According to r²SCAN+rVV10, SnAs4Te7 [P-3m1, No. 164] has an occupation n_4p per As atom of 3.0, a centroid of the occupied As 4p PDOS (E_VBM = 0) of -4.30 eV, an occupation n_5s per Te atom of 1.9, a centroid of the occupied Te 5s PDOS (E_VBM = 0) of -11.36 eV, an occupation n_5p per Te atom of 4.1 and a centroid of the occupied Te 5p PDOS (E_VBM = 0) of -2.97 eV.
At the DFT (r2SCAN) level, UIrB3 [P6_3/mmc, No. 194] shows an occupation n_2p per B atom of 2.3 and a centroid of the occupied B 2p PDOS (EF = 0) of -4.19 eV.
At the r²SCAN+rVV10 level, CuNb2Te4 [P3m1] shows an occupation n_3d per Cu atom of 9.8, a centroid of the occupied Cu 3d PDOS (EF = 0) of -3.07 eV, an occupation n_4d per Nb atom of 4.4, a centroid of the occupied Nb 4d PDOS (EF = 0) of -2.14 eV, an occupation n_5s per Te atom of 1.7 and a centroid of the occupied Te 5s PDOS (EF = 0) of -11.46 eV.
At the DFT (r2SCAN) level, Ca2Rh4GaGe3 [P-4m2, No. 115] shows an occupation n_4d per Rh atom of 8.5, a centroid of the occupied Rh 4d PDOS (EF = 0) of -2.82 eV, an occupation n_4s per Ga atom of 1.2, a centroid of the occupied Ga 4s PDOS (EF = 0) of -6.85 eV, an occupation n_4p per Ga atom of 2.1 and a centroid of the occupied Ga 4p PDOS (EF = 0) of -3.52 eV.
According to DFT (r2SCAN), V6CuAl5 [Immm, No. 71] has an occupation n_3d per V atom of 4.0, a centroid of the occupied V 3d PDOS (EF = 0) of -1.77 eV, an occupation n_3d per Cu atom of 9.7, a centroid of the occupied Cu 3d PDOS (EF = 0) of -3.66 eV, an occupation n_3p per Al atom of 2.5 and a centroid of the occupied Al 3p PDOS (EF = 0) of -3.58 eV.
At the r²SCAN+rVV10 level, RbCaScBr6 [P-31c, No. 163] shows an occupation n_4p per Rb atom of 6.0, a centroid of the occupied Rb 4p PDOS (E_VBM = 0) of -8.75 eV, an occupation n_3d per Sc atom of 1.5, an occupation n_4p per Br atom of 5.6 and a centroid of the occupied Br 4p PDOS (E_VBM = 0) of -1.04 eV.
According to DFT (r2SCAN), Th4PdPt3 [Pmm2, No. 25] has an occupation n_6d per Th atom of 2.7, a centroid of the occupied Th 6d PDOS (EF = 0) of -2.79 eV, an occupation n_5f per Th atom of 0.5, a centroid of the occupied Th 5f PDOS (EF = 0) of -2.48 eV, an occupation n_4d per Pd atom of 9.1 and a centroid of the occupied Pd 4d PDOS (EF = 0) of -3.95 eV.
At the r²SCAN+rVV10 level, BiInCl6 [C2, No. 5] shows an occupation n_6s per Bi atom of 2.0, a centroid of the occupied Bi 6s PDOS (E_VBM = 0) of -8.63 eV, an occupation n_6p per Bi atom of 1.8, an occupation n_5s per In atom of 0.8, a centroid of the occupied In 5s PDOS (E_VBM = 0) of -6.32 eV and an occupation n_5p per In atom of 1.4.
According to DFT (r2SCAN), La2Au3InGa4 [P-4m2, No. 115] has an occupation n_5s per In atom of 1.0, a centroid of the occupied In 5s PDOS (EF = 0) of -6.29 eV, an occupation n_5p per In atom of 2.1, a centroid of the occupied In 5p PDOS (EF = 0) of -3.66 eV, an occupation n_4s per Ga atom of 1.2 and a centroid of the occupied Ga 4s PDOS (EF = 0) of -6.58 eV.
At the DFT (r2SCAN) level, SrTaAsO6 [P312] shows an occupation n_2p per O atom of 5.0 and a centroid of the occupied O 2p PDOS (E_VBM = 0) of -1.96 eV.
At the r²SCAN+rVV10 level, C15H13BrCl2N2O3 [P-1, No. 2] shows an occupation n_2p per C atom of 2.7, a centroid of the occupied C 2p PDOS (E_VBM = 0) of -5.18 eV, an occupation n_1s per H atom of 0.7, a centroid of the occupied H 1s PDOS (E_VBM = 0) of -5.86 eV, an occupation n_2p per O atom of 4.7 and a centroid of the occupied O 2p PDOS (E_VBM = 0) of -3.80 eV.
At the DFT (r2SCAN) level, FeCo2AlC [P4/mmm, No. 123] shows an occupation n_2p per C atom of 3.4 and a centroid of the occupied C 2p PDOS (EF = 0) of -6.07 eV.
According to r²SCAN+rVV10, CsTe4 [P2_1/c, No. 14] has an occupation n_5p per Cs atom of 6.0, a centroid of the occupied Cs 5p PDOS (E_VBM = 0) of -9.00 eV, an occupation n_5s per Te atom of 1.9, a centroid of the occupied Te 5s PDOS (E_VBM = 0) of -11.24 eV, an occupation n_5p per Te atom of 4.2 and a centroid of the occupied Te 5p PDOS (E_VBM = 0) of -2.80 eV.
According to r²SCAN+rVV10, C12H10O16Tb2 [P-1, No. 2] has an occupation n_5d per Tb atom of 1.2, a centroid of the occupied Tb 5d PDOS (E_VBM = 0) of -4.16 eV, an occupation n_1s per H atom of 0.4, a centroid of the occupied H 1s PDOS (E_VBM = 0) of -6.52 eV, an occupation n_2p per C atom of 2.3 and a centroid of the occupied C 2p PDOS (E_VBM = 0) of -5.23 eV.
At the DFT (r2SCAN) level, NH4Ge3O4(BO4) [P-1, No. 2] shows an occupation n_2p per N atom of 4.2, a centroid of the occupied N 2p PDOS (E_VBM = 0) of -6.99 eV, an occupation n_1s per H atom of 0.5, a centroid of the occupied H 1s PDOS (E_VBM = 0) of -7.02 eV, an occupation n_4s per Ge atom of 0.5 and a centroid of the occupied Ge 4s PDOS (E_VBM = 0) of -7.80 eV.
At the DFT (r2SCAN) level, ZrPt9Zn2 [P4/mmm, No. 123] shows an occupation n_4d per Zr atom of 3.0, a centroid of the occupied Zr 4d PDOS (EF = 0) of -3.67 eV, an occupation n_5d per Pt atom of 9.0, a centroid of the occupied Pt 5d PDOS (EF = 0) of -3.39 eV, an occupation n_3d per Zn atom of 10 and a centroid of the occupied Zn 3d PDOS (EF = 0) of -7.02 eV.
According to r²SCAN+U+rVV10, KCrVBr6 [P-31c, No. 163] has an occupation n_4p per Br atom of 5.5 and a centroid of the occupied Br 4p PDOS (E_VBM = 0) of -2.97 eV.
At the DFT (r2SCAN) level, Sc5SbSe4 [Immm, No. 71] shows an occupation n_3d per Sc atom of 1.9, a centroid of the occupied Sc 3d PDOS (EF = 0) of -3.17 eV, an occupation n_5s per Sb atom of 1.6, a centroid of the occupied Sb 5s PDOS (EF = 0) of -10.36 eV, an occupation n_5p per Sb atom of 4.0 and a centroid of the occupied Sb 5p PDOS (EF = 0) of -3.27 eV.
At the r²SCAN+rVV10 level, TlFeUSe3 [Cmcm, No. 63] shows an occupation n_5f per U atom of 3.0, a centroid of the occupied U 5f PDOS (EF = 0) of -0.95 eV, an occupation n_4p per Se atom of 4.5 and a centroid of the occupied Se 4p PDOS (EF = 0) of -3.52 eV.
At the DFT (r2SCAN) level, Y3BiO6 [R-3] shows an occupation n_4d per Y atom of 1.2, a centroid of the occupied Y 4d PDOS (E_VBM = 0) of -3.44 eV, an occupation n_6s per Bi atom of 1.8, a centroid of the occupied Bi 6s PDOS (E_VBM = 0) of -8.11 eV, an occupation n_6p per Bi atom of 1.3 and a centroid of the occupied Bi 6p PDOS (E_VBM = 0) of -4.43 eV.
According to DFT (r2SCAN), Li2AgSnF8 [Cmmm, No. 65] has an occupation n_4d per Ag atom of 9.3, a centroid of the occupied Ag 4d PDOS (E_VBM = 0) of -2.12 eV, an occupation n_5s per Sn atom of 0.5, a centroid of the occupied Sn 5s PDOS (E_VBM = 0) of -7.14 eV, an occupation n_5p per Sn atom of 0.7 and a centroid of the occupied Sn 5p PDOS (E_VBM = 0) of -4.86 eV.
At the r²SCAN+rVV10 level, LaAgTe2 [P-42_1m, No. 113] shows an occupation n_4d per Ag atom of 9.9, a centroid of the occupied Ag 4d PDOS (E_VBM = 0) of -3.73 eV, an occupation n_5d per La atom of 1.9, an occupation n_4f per La atom of 0.2, a centroid of the occupied La 4f PDOS (E_VBM = 0) of -1.19 eV and an occupation n_5s per Te atom of 1.7.
At the DFT (r2SCAN) level, Zr8Pd3Cu [P4/mmm, No. 123] shows an occupation n_4d per Zr atom of 3.1, a centroid of the occupied Zr 4d PDOS (EF = 0) of -1.66 eV, an occupation n_4d per Pd atom of 9.2, a centroid of the occupied Pd 4d PDOS (EF = 0) of -3.81 eV, an occupation n_3d per Cu atom of 9.7 and a centroid of the occupied Cu 3d PDOS (EF = 0) of -3.28 eV.
According to DFT (r2SCAN), Sr2Pt4Al3Si [P-4m2, No. 115] has an occupation n_5d per Pt atom of 9.1, a centroid of the occupied Pt 5d PDOS (EF = 0) of -3.83 eV, an occupation n_3p per Al atom of 2.2, a centroid of the occupied Al 3p PDOS (EF = 0) of -3.40 eV, an occupation n_3p per Si atom of 3.0 and a centroid of the occupied Si 3p PDOS (EF = 0) of -3.49 eV.